Computed values

compound, space group, case, theory, remark, WF [eV]
(110) Zr5C2N3 surface, No. 139, 9.2 Å film, r²SCAN, -, 2.6
(001) Co2PtNi8 surface, No. 12, 10.7 Å film, HISS, -, 3.9
Hf2MnB2, P4/mbm, "(101) surface, 8.7 Å film", GGA-PBEsol, -, 3.7
(110) VFe4Pt5 surface, No. 123, 7.6 Å film, GGA-PBEsol, doubtful, 5.0
(001) Pd2Au3In2 surface, No. 12, 13.2 Å film, vdW-DF-C09, -, 4.5
(100) Ta3Pd surface, No. 65, 3.4 Å film, HSE, -, 4.3
V11Ru, Immm, "(001) surface, 6.2 Å film", SOGGA, -, 4.8
V2S3, R-3c, "(10-11) surface, 9.3 Å film", DFT-LDA, -, 5.4
(10-10) Ti3ZnN surface, No. 194, 19.6 Å film, DFT-LDA, -, 4.4
Mg2Pd2Ga3, -, "(001) film, about 12 Å thick (on the ordered crystal's own axes), with In for the outermost Ga", DFT-LDA, -, 4.0
Mo4ReS8Se2, No. 8, "sheet, 1 layer", optB86b-vdW, -, 4.2
(0001) IrZn2Ge surface, No. 194, 4.1 Å film, HSE, doubtful, 3.4
(11-20) ordered Ba0.5Ca0.5As surface, No. 187, 14.2 Å film, GAM, doubtful, 2.6
ZrAu2Al2, -, "(100) film, about 8 Å thick", GGA-PBEsol, -, 4.5
(110) ScAgZn2 surface, No. 225, 13.5 Å film, HSE12s, -, 3.9
(010) PbCdSn2Te4 surface, No. 12, 6.6 Å film, GGA-PBEsol, -, 4.4
(100) Sr2In3 surface, No. 43, 11.3 Å film, SOGGA, -, 3.0
V5Si3, I4/mcm, "(101) surface, 10.4 Å film", r²SCAN, -, 4.3
(001) titanium arsenide surface, No. 198, 12.5 Å film, HSE, -, 4.4
SrCaPtAu, -, "(110) film, about 8 Å thick", r²SCAN, "doubtful: the k-mesh, or the interpolation on it, may be too coarse", 2.7
NiCuTe, -, "(001) film, about 12 Å thick (on the ordered crystal's own axes), with Ag for the outermost Cu", r²SCAN, -, 4.2
(101) Zr4In2N surface, No. 141, 8.7 Å film, r²SCAN, -, 3.3
Fe7Ni2, -, "(0001) film, about 7 Å thick ({111} on the underlying cubic axes)", optPBE-vdW, -, 4.2
(100) Co4Zn surface, No. 87, 8.3 Å film, HSE, "doubtful: the cells may be in different spin or electronic states, so their differences needn't come from the stated change", 3.8
(110) Rh2AgZn3 surface, No. 123, 8.6 Å film, HISS, -, 4.6
Sc2NO, C2/c, "(001) surface, 6.7 Å film", HISS, -, 1.9
(010) NbMo5 surface, No. 12, 4.5 Å film, BEEF-vdW, -, 4.5
(11-20) BaMgPdAl surface, No. 160, 4.5 Å film, HSE12s, -, 3.1
(100) Y3Pd2 surface, No. 127, 15.4 Å film, HISS, -, 3.3
(110) Ti5In4 surface, No. 139, 21.4 Å film, mBEEF, -, 4.6
(11-20) NiAs-type cobalt monoantimonide surface, No. 194, 3.8 Å film, DFT-LDA, -, 4.8
Rh2Co5, R-3m, "(11-20) surface, 5.1 Å film", r²SCAN, -, 4.3